a 2-atom W cluster on bare Ge(100), with buckled dimers (p(2×2)) (lowest form found, including any reaction with the surface) was studied in r2SCAN+rVV10 (remark: may include a change of the surface itself; an atom lies within the surface; the lowest form lies wholly beneath the top layer; it reacts with the surface, and a lower structure may well be missing), where its closest W···W contact within the cluster equals 2.43 Å and its net spin magnetisation of the cluster by Hirshfeld partitioning equals 0.0 Bohr magnetons.

a 2-atom W cluster on Mo(110), with half a layer of O in threefold hollows (2×1) (lowest form found, including any reaction with the surface) was studied in r2SCAN+rVV10 (remark: it reacts with the surface, and a lower structure may well be missing), where its closest W···W contact within the cluster equals 2.83 Å, its d_min(O_surf) equals 1.79 Å, its Bader net charge on the supported cluster (positive = electron-deficient) equals 1.86 e, its net spin magnetisation of the cluster by Hirshfeld partitioning equals 0.0 Bohr magnetons and its E_adh (vs. isolated cluster at its as-adsorbed geometry, positive if bound) equals 11.81 eV.

W_5/Gr (lowest flat-lying form) was studied in r2SCAN+rVV10 (remark: the flat form isn't level), where its closest W···W contact within the cluster equals 2.23 Å, its d_min(C_surf) equals 2.23 Å, its Bader net charge on the supported cluster (positive = electron-deficient) equals 1.95 e, its net spin magnetisation of the cluster by Hirshfeld partitioning equals 1.2 Bohr magnetons and its E_adh (vs. isolated cluster at its as-adsorbed geometry, positive if bound) equals 2.96 eV.